formula  system  method  EB referred to the valence-band maximum (VBM) [eV]
M'-TaGdO4  Gd 3d5/2 XPS peak  HSE06  1179.47
hexagonal Gd2O3  Gd 3d5/2 XPS peak  HSE06  1179.61